{"formula": "CaMg3O4", "sg": "Cmmm", "xc": "DFT-r2SCAN", "rms displacement at 298 K (O, a) [Å]": 0.069, "rms displacement at 298 K (O, b) [Å]": 0.070, "rms displacement at 298 K (O, c) [Å]": 0.069}
{"formula": "Ca2Rh5B4", "sg": "Fmmm", "xc": "DFT-r2SCAN", "rms displacement at 298 K (Ca, a) [Å]": 0.098, "rms displacement at 298 K (Ca, b) [Å]": 0.083, "rms displacement at 298 K (Ca, c) [Å]": 0.088, "rms displacement at 298 K (Rh, a) [Å]": 0.060, "rms displacement at 298 K (Rh, b) [Å]": 0.067, "rms displacement at 298 K (Rh, c) [Å]": 0.064}
{"formula": "trigonal Hf2NbC3", "sg": "No. 164", "xc": "DFT-r2SCAN", "rms displacement at 298 K (Hf, c) [Å]": 0.049, "rms displacement at 298 K (Hf, perpendicular to c) [Å]": 0.047, "rms displacement at 298 K (Nb, c) [Å]": 0.049, "rms displacement at 298 K (Nb, perpendicular to c) [Å]": 0.057, "rms displacement at 298 K (C, c) [Å]": 0.058, "rms displacement at 298 K (C, perpendicular to c) [Å]": 0.058}
{"formula": "monoclinic LaNiF5", "sg": "No. 15", "xc": "r2SCAN+U", "rms displacement at 298 K (F, a) [Å]": 0.153, "rms displacement at 298 K (F, b) [Å]": 0.156, "rms displacement at 298 K (F, c) [Å]": 0.152}
{"formula": "hexagonal AgCuGa2O4", "sg": "No. 187", "xc": "DFT-r2SCAN", "rms displacement at 298 K (O, c) [Å]": 0.066, "rms displacement at 298 K (O, perpendicular to c) [Å]": 0.072}
{"formula": "rhombohedral Mg2Cr3VS8", "sg": "No. 166", "xc": "DFT-r2SCAN", "rms displacement at 298 K (Mg, c) [Å]": 0.095, "rms displacement at 298 K (Mg, perpendicular to c) [Å]": 0.094, "rms displacement at 298 K (Cr, c) [Å]": 0.083, "rms displacement at 298 K (Cr, perpendicular to c) [Å]": 0.081, "rms displacement at 298 K (V, c) [Å]": 0.079, "rms displacement at 298 K (V, perpendicular to c) [Å]": 0.091}
{"formula": "orthorhombic MgTa2O6", "sg": "No. 31", "xc": "DFT-r2SCAN", "rms displacement at 298 K (Mg, a) [Å]": 0.088, "rms displacement at 298 K (Mg, b) [Å]": 0.083, "rms displacement at 298 K (Mg, c) [Å]": 0.080, "rms displacement at 298 K (Ta, a) [Å]": 0.064, "rms displacement at 298 K (Ta, b) [Å]": 0.055, "rms displacement at 298 K (Ta, c) [Å]": 0.059}
{"formula": "monoclinic Y2MoO6", "sg": "No. 15", "xc": "DFT-r2SCAN", "rms displacement at 298 K (Y, a) [Å]": 0.071, "rms displacement at 298 K (Y, b) [Å]": 0.071, "rms displacement at 298 K (Y, c) [Å]": 0.068, "rms displacement at 298 K (Mo, a) [Å]": 0.066, "rms displacement at 298 K (Mo, b) [Å]": 0.070, "rms displacement at 298 K (Mo, c) [Å]": 0.065}
{"formula": "monoclinic ordered Mg0.5Cd0.5Te0.5Se0.5", "sg": "No. 9", "xc": "r2SCAN+rVV10", "rms displacement at 298 K (Mg, a) [Å]": 0.135, "rms displacement at 298 K (Mg, b) [Å]": 0.139, "rms displacement at 298 K (Mg, c) [Å]": 0.132, "rms displacement at 298 K (Cd, a) [Å]": 0.145, "rms displacement at 298 K (Cd, b) [Å]": 0.149, "rms displacement at 298 K (Cd, c) [Å]": 0.146}
{"formula": "orthorhombic Rb2PbO3", "sg": "No. 36", "xc": "DFT-r2SCAN", "rms displacement at 298 K (Rb, a) [Å]": 0.136, "rms displacement at 298 K (Rb, b) [Å]": 0.136, "rms displacement at 298 K (Rb, c) [Å]": 0.152, "rms displacement at 298 K (Pb, a) [Å]": 0.112, "rms displacement at 298 K (Pb, b) [Å]": 0.103, "rms displacement at 298 K (Pb, c) [Å]": 0.081}
{"formula": "RbSF5", "sg": "Pnma", "xc": "DFT-r2SCAN", "rms displacement at 298 K (F, a) [Å]": 0.233, "rms displacement at 298 K (F, b) [Å]": 0.217, "rms displacement at 298 K (F, c) [Å]": 0.200}
{"formula": "triclinic K2Co(H2P2O7)2·2H2O", "sg": "No. 2", "xc": "r2SCAN+U", "rms displacement at 298 K (H, a) [Å]": 0.179, "rms displacement at 298 K (H, b) [Å]": 0.172, "rms displacement at 298 K (H, c) [Å]": 0.164, "rms displacement at 298 K (P, a) [Å]": 0.102, "rms displacement at 298 K (P, b) [Å]": 0.114, "rms displacement at 298 K (P, c) [Å]": 0.104}
{"formula": "monoclinic La2YScS6", "sg": "No. 14", "xc": "DFT-r2SCAN", "rms displacement at 298 K (La, a) [Å]": 0.106, "rms displacement at 298 K (La, b) [Å]": 0.086, "rms displacement at 298 K (La, c) [Å]": 0.111, "rms displacement at 298 K (Y, a) [Å]": 0.092, "rms displacement at 298 K (Y, b) [Å]": 0.084, "rms displacement at 298 K (Y, c) [Å]": 0.092}
{"formula": "MgGa2I8", "sg": "C2/m", "xc": "r2SCAN+rVV10", "rms displacement at 298 K (Mg, a) [Å]": 0.168, "rms displacement at 298 K (Mg, b) [Å]": 0.179, "rms displacement at 298 K (Mg, c) [Å]": 0.153, "rms displacement at 298 K (Ga, a) [Å]": 0.153, "rms displacement at 298 K (Ga, b) [Å]": 0.179, "rms displacement at 298 K (Ga, c) [Å]": 0.137}
{"formula": "SnSi2S6", "sg": "C2/c", "xc": "DFT-r2SCAN", "rms displacement at 298 K (Sn, a) [Å]": 0.100, "rms displacement at 298 K (Sn, b) [Å]": 0.111, "rms displacement at 298 K (Sn, c) [Å]": 0.120, "rms displacement at 298 K (Si, a) [Å]": 0.101, "rms displacement at 298 K (Si, b) [Å]": 0.100, "rms displacement at 298 K (Si, c) [Å]": 0.100}
{"formula": "YbPdGa2", "sg": "Cmcm", "xc": "DFT-r2SCAN", "rms displacement at 298 K (Yb, a) [Å]": 0.092, "rms displacement at 298 K (Yb, b) [Å]": 0.090, "rms displacement at 298 K (Yb, c) [Å]": 0.105, "rms displacement at 298 K (Pd, a) [Å]": 0.085, "rms displacement at 298 K (Pd, b) [Å]": 0.087, "rms displacement at 298 K (Pd, c) [Å]": 0.109}